cubic HfO₂(110) on orthorhombic MoO₃(100); r²SCAN+rVV10 with HSE06 band edges; valence offset (film less substrate): 2.19 eV; conduction offset (film less substrate): 4.42 eV
1L-CdBr₂/1L-MoSe₂; r²SCAN+rVV10 with HSE06 band edges; electron barrier from the lower sheet into the upper: 0.291 eV
rhombohedral Bi₂Se₃(0001)/cubic SrF₂(111) interface; r²SCAN+rVV10; work of separation: 0.282 J/m²; shortest distance across: 3.45 Å; interface dipole: -0.138 eV
Cu(001) on Ta-ended TaN(0001) (tungsten carbide structure); r²SCAN+rVV10; work of separation: 4.73 J/m²; work of adhesion (at most twice the metal's surface energy): 4.04 J/m²; contact angle: 0 degrees; spacing: 2.16 Å
fcc Pd(100)/cubic ScN(100) interface; r²SCAN+rVV10 (remark: this method failed a lab check: work of separation); work of separation: 2.26 J/m²
cubic Ir₃Ge₇(110)/cubic CdSe(110) interface; r²SCAN+rVV10 (remark: this method failed a lab check: work of separation); work of separation: 1.08 J/m²
fcc Cu(111)/orthorhombic SrCaSi(100) interface; r²SCAN+rVV10 (remark: this method failed a lab check: work of separation); work of separation: 1.21 J/m²
hexagonal Nd(0001)/C15 HfMo₂(111) interface; r²SCAN+rVV10; work of separation: 3.53 J/m²; shortest distance across: 2.90 Å; contact potential: -1.33 eV
Ni(111) on a TiO₂(001) (anatase structure) substrate; r²SCAN+rVV10 with HSE06 band edges; electron barrier: 0.427 eV; vs lab value: Ni on TiO2 (rutile): Schottky barrier for electrons = 1.1 eV (film, 298 K, effective barrier, thermally grown oxide on Ti, current-voltage)
half-Heusler YNiSb(110)/cubic Li₂S(110) interface; r²SCAN+rVV10; work of separation: 0.796 J/m²; shortest distance across: 2.41 Å; interface dipole: 0.722 eV
CuGe (space group Imma); r2SCAN meta-GGA; net moment: 0.00 μB/atom
orthorhombic Ta₃N₅(110)/β-NaN₃(01-12) interface; r²SCAN+rVV10; work of separation: 1.03 J/m²; shortest distance across: 2.29 Å; interface dipole: 2.03 eV
cubic SiGe(110)/cubic KZnF₃(100) interface, fit 2; r²SCAN+rVV10; work of separation: 0.962 J/m²; shortest distance across: 1.64 Å; interface dipole: 0.199 eV
Pm-3n Nb3Ge(100) on P-3m1 Ge2Sb2Te5(0001), fit 2; r²SCAN+rVV10 with HSE06 band edges (remark: this method failed a lab check: a barrier's change between two metals on one substrate); electron barrier: 0.199 eV; hole barrier: 0.133 eV
chalcopyrite As₂BeSn (space group I-42d); HSE06 with spin-orbit coupling where it matters, at 300 K; density-of-states mass of the holes in HSE06: 0.29 mₑ
cubic Na₂S(111) on tetragonal BaS₃(100), fit 2; r²SCAN+rVV10 with HSE06 band edges; valence offset (film less substrate): 0.0981 eV; conduction offset (film less substrate): 1.23 eV